Calculated properties

| formula | symmetry | method | remark | result |
|---|---|---|---|---|
| AsS3 | P321 | HSE06 | - | computed min. direct gap 3.29 eV; computed energy gap including spin-orbit interaction 2.77 eV |
| Cs2Nd2Se3S | R-3m | HSE06 | 4f levels left out | computed min. direct gap 2.62 eV; computed energy gap including spin-orbit interaction 2.49 eV |
| Na2RaBa2HgAs2S2 | P-3m1 | r2SCAN | - | computed min. direct gap 1.47 eV |
| CsRbIn2F6 | Pc | HSE06 | - | computed min. direct gap 4.77 eV; computed energy gap including spin-orbit interaction 4.70 eV |
| Ca3Sb2Br6 | R-3m | HSE06 | - | computed min. direct gap 2.17 eV; computed energy gap including spin-orbit interaction 1.77 eV |
| KCoMnTe2 | Cc | r2SCAN | - | computed min. direct gap 1.03 eV |
| Cd4TeSeS2 | I-42m | HSE06 | - | computed min. direct gap 1.59 eV |
| Rb5AuSe2 | I4/mcm | HSE06 | - | computed min. direct gap 0.90 eV; computed energy gap including spin-orbit interaction 0.84 eV |
| TeSe2 | C2 | HSE06 | - | computed min. direct gap 1.25 eV |
| LaZnSbO | P4/nmm | HSE06 | - | computed min. direct gap 0.57 eV |
| Cs3Na2SnP3 | Cmce | HSE06 | - | computed min. direct gap 1.95 eV; computed energy gap including spin-orbit interaction 1.94 eV |
| Cs4InGa3Se8 | Cc | HSE06 | - | computed min. direct gap 2.76 eV; computed energy gap including spin-orbit interaction 2.69 eV |